crystal, symmetry, lab value, functional, mass per unit volume [g/cm3], energy relative to competing phases [meV/atom]
Pb1 Se4 Tm2, Pnma, "density 7.594 g/cm³ (orthorhombic, calculated from X-ray cell)", r²SCAN+rVV10, 7.69, 6
ScSI, Pmmn, -, vdW-DF-cx, 3.92, -7